We ran r2SCAN meta-GGA on IrSnY2 (P21/m) and found that its spectral position of the reflectivity minimum is 440 nm and its dip reflectance is 40 %.
When CLa6N2 (C2/m) is calculated with r2SCAN+rVV10, the La 5d projected DOS at the Fermi level (states/eV per La atom) is 0.59, the La 4f projected DOS at the Fermi level (states/eV per La atom) is 0.070, the C 2p projected DOS at the Fermi level (states/eV per C atom) is 0.12 and the N 2p projected DOS at the Fermi level (states/eV per N atom) is 0.051.
We ran r2SCAN+rVV10 on Ba2OS (Cmc21) and found that its hole mass parallel to the c-axis is 1.9 m_e, its hole effective mass along a is 5.8 m_e and its b-axis hole effective mass is 26 m_e.
We ran r2SCAN+rVV10 on HfRb3Se8Y3 (R-3m) and found that its calculated bandgap energy is 1.88 eV.
When AgF9O2W2 (P2/c) is calculated with r2SCAN+rVV10, the bulk modulus K is 25 GPa.
We ran r2SCAN meta-GGA on SnW2O8 (P2/c) and found that its Vzz(Sn) is -6.96 ×10²¹ V/m², its EFG asymmetry parameter η at the Sn site is 0.25, its Vzz(W) is 18.1 ×10²¹ V/m² and its EFG asymmetry parameter η at the W site is 0.63.
We ran r2SCAN shifted to the HSE06 gap on γ-K5Mo4O16Yb and found that its long-wavelength index of refraction is 1.71, its optical permittivity ε_opt is 2.94, its refractive index at 589 nm is 1.73, its long-wavelength birefringence is 0.032, its optical birefringence at 589 nm is 0.033 and its Abbe's number is 61.
When spinel Co2MgO4 is calculated with r2SCAN+SOC, the electronic band gap at the r2SCAN+SOC level is 1.77 eV.
We ran r2SCAN meta-GGA on Ba2ZnOsO6 (Fm-3m) and found that its bulk modulus K is 144 GPa.
When Ca2GaGe4Ir3 (P-4m2) is calculated with r2SCAN meta-GGA, the per-atom electron population of the occupied Ir(5d) states is 8.2, the iridium 5d band centre (filled states only, Fermi level at zero) is -2.93 eV, the per-atom electron population of the occupied Ga(4s) states is 1.1, the gallium 4s band centre (filled states only, Fermi level at zero) is -7.42 eV, the per-atom electron population of the occupied Ga(4p) states is 2.3 and the gallium 4p band centre (filled states only, Fermi level at zero) is -4.59 eV.
We ran r2SCAN+rVV10 on H6NO3P (P21/c) and found that its conduction-band effective mass is 2.50 m_e.
When I3LiY (P21/m) is calculated with r2SCAN+rVV10, the b-axis hole effective mass is 2.4 m_e and the hole effective mass mh* at 6° to the [10−1] axis is 6.2 m_e.